* 4H-silicon carbide, complex formed by a Ti substitutional on Si and a Si monovacancy, 4H polytype, charge -3, spin 1/2, on the hexagonal site of Si and the quasi-cubic site of Si, about C1 symmetry: DD-PBE0 on HSE06 geometries net spin on all the C atoms 0.94 electrons, net spin on all the Si atoms 0.05 electrons, net spin on all the Ti atoms 0.01 electrons
* atomic Cl adsorbed on Mo(110): rev-vdW-DF2 zero-point energy change on adsorption 0.03 eV, net Bader charge on the adsorbate -0.60 e, work function change on adsorption (one adsorbate per 1.12 nm²) -0.06 eV, highest harmonic wavenumber of the adsorbate 243 cm-1
* bare monoclinic HfO2(001), ordered monolayer of the thiol C6H6S (R-SH → RS* + H*, R = phenyl, H* on a surface anion), 3.79 molecules per nm², 2 per cell: optB88-vdW on rev-vdW-DF2 geometries (remark: this kind of calculation missed its lab check; such changes were mostly too negative) change in work function on coating (the step in the vacuum level, with no band bending) -1.30 eV
* Y-doped rocksalt Al0.83Sc0.17N with 2.08% of the cation sites substituted, zero stress, one Al39Sc8YN48 special quasirandom structure (SQS): DFT (LDA) (remark: the same calculation in r2SCAN+rVV10 missed its lab check) energy relative to the wurtzite phase 117.5 meV per formula unit
* α-cristobalite SiO2(101) with 4.9 single silanols per nm², reaction O-H* + SiMe3(NEt2) → O-SiMe2(NEt2)* + CH4 (first ligand exchange), 1.63 nm² cell: ωB97M-V//r2SCAN+rVV10 with a CCSD(T) cluster correction (remark: r2SCAN+rVV10 missed its lab check on barriers) activation barrier (from the adsorbed state) 2.04 eV, transition-state energy (relative to the separated reactants) 1.08 eV, reverse barrier (from the adsorbed products) 3.24 eV, overall barrier (largest rise from any state to a later one, desorption included) 2.04 eV
* hydroxylated m-ZrO2(-111) with 4.5 bridging OH/nm², reaction O-H* + MoO2Cl2 → O-MoO2Cl* + HCl at a full inhibitor layer of ethanol (bound by EtOH + OH* → C2H5O* + H2O; 4.5 per nm²), less one molecule per cell,, slab cell with a surface area of 1.33 nm²: r2SCAN+rVV10 (remark: an unconfirmed saddle) reacting H-Cl distance at the transition state 2.20 Å, reacting Mo-O distance at the transition state 2.13 Å, reacting O-H distance at the transition state 0.98 Å, reacting Mo-Cl distance at the transition state 3.02 Å
* the 180° domain wall on (31-40) in wurtzite ZnS, an IDB* with a kink every 3½ cells, whose step moves those kinks, at +2% biaxial strain across the polar axis: DFT-PBEsol (remark: not checked against measurements) wall energy 146.3 mJ/m², barrier for the whole wall to move one step 58.3 mJ/m², change in polarization across the wall 122.8 μC/cm²
* beryllium-doped wurtzite Zn0.67Mg0.33O (8.33% of cation sites), 0 GPa, Zn28Mg16Be4O48 quasirandom supercell, single configuration, one polar domain: r2SCAN+rVV10 clamped-ion piezoelectric constant e33 -0.47 C/m², internal-strain part of the piezoelectric constant e33 1.94 C/m², clamped-ion elastic constant C33 305 GPa
* a-InGaZnO (In:Ga:Zn = 5:1:6), O atom (bonded to 1 In and 3 Zn; 3.29 Å from the defect) at interstitial H (charge -1; as a hydroxyl; nearest metals Zn at 2.4 Å, In at 2.6 Å, In at 2.8 Å, In at 2.9 Å and In at 3.1 Å): DFT-r2SCAN (remark: not checked against measurements; a learned potential made the glass; metals trap two of the electrons, and in HSE06 such forms are almost never as stable as charge +1; includes a lasting rearrangement of the glass; without the cell's charged background, about 0.2 eV higher per unit of positive charge; with the core hole its sign may differ) initial-state O 1s binding-energy shift (relative to its element's mean in the defect-free film) 0.38 eV, initial-state O 1s binding-energy shift (relative to the same atom without the defect) 0.41 eV
* a-InGaZnO (In:Ga:Zn = 1:1:2), O atom (bonded to 1 In, 1 Ga and 2 Zn; 3.37 Å from the defect) at an O vacancy holding two H (charge +2; as one H on metal and a hydroxyl; the missing O was bonded to 2 In and 2 Zn; nearest metals In at 2.0 Å, Zn at 2.5 Å, In at 2.8 Å, Zn at 3.1 Å and Zn at 3.5 Å): HSE06 on r2SCAN geometries (remark: such values missed their lab check; a learned potential made the glass) quadrupole coupling C_Q of ¹⁷O 4.39 MHz
* reaction IrO(EtCp)* → IrO* + (EtCp)* on Ir(211): rev-vdW-DF2 (remark: this method puts whole depositions too far uphill) reaction energy (each species adsorbed separately) -1.00 eV
* gas-phase dissociative electron attachment e⁻ + Hf(NMe2)2(OH) → Hf(NMe2)(OH) + NMe2⁻: B2GP-PLYP-D3(BJ)//ωB97X-D3(BJ) (remark: not checked against measurements) thermochemical threshold energy at 0 K 3.31 eV
* amorphous InGaZnO4, O atom (bonded to 3 In and 1 Ga; 3.16 Å from the defect) at interstitial H (charge -1; as a hydroxyl; nearest metals Ga at 2.4 Å, Zn at 2.7 Å, In at 2.7 Å, Ga at 2.9 Å and Ga at 3.0 Å): DFT-r2SCAN (remark: not checked against measurements; a learned potential made the glass; metals trap two of the electrons, and in HSE06 such forms are almost never as stable as charge +1; includes a lasting rearrangement of the glass; without the cell's charged background, about 0.2 eV higher per unit of positive charge; with the core hole its sign may differ) initial-state O 1s binding-energy shift (relative to its element's mean in the defect-free film) 0.10 eV, initial-state O 1s binding-energy shift (relative to the same atom without the defect) -0.15 eV
* CF2 on NH2/OH/NH-terminated amorphous Si2N2O (1.7/3.4/3.4 groups per nm²), coverage 0.85 per nm², reacted: its C on 1 N and 1 Si, inserted into a surface bond, and in the surface 1 Si-N bond opened: r2SCAN+rVV10 (remark: not checked against measurements; one small patch, and a learned potential made the glass; the surface is metastable, as it has a lower form; other products may be lower) reactive adsorption energy from the gas (negative if exothermic) -2.48 eV
* cleavage of adsorbed CH3CH2CH2C into adsorbed CH3CH2CHC and one H adatom on the Si-terminated (021) face of TiSi2 in the C49 structure (lattice constants ordered a < c < b): r2SCAN+rVV10//rev-vdW-DF2 (remark: the same calculation in rev-vdW-DF2 missed its lab check) activation barrier from the adsorbed reactant 1.12 eV
* HCN on Co/Si-terminated CoSi2(110): detailed balance with unit sticking on optB88-vdW//rev-vdW-DF2 (remark: the same calculation in rev-vdW-DF2 missed its lab check on binding energies) log10 of the desorption rate constant in s⁻¹ (200 °C) 3.0, log10 of the desorption rate constant in s⁻¹ (300 °C) 5.4, log10 of the desorption rate constant in s⁻¹ (400 °C) 7.1